Formula	Symmetry	Functional	Energy separation ΔE to the next valence band [eV]
La3YN4	P2/c, monoclinic	r2SCAN	0.00
Cd2(CN2)F2	C2/m, monoclinic	r2SCAN	0.93
C5H13ClN2O2	P2_1, monoclinic	r²SCAN+rVV10	0.00
TlAlSe2	I4/mcm, tetragonal	r²SCAN+rVV10	0.45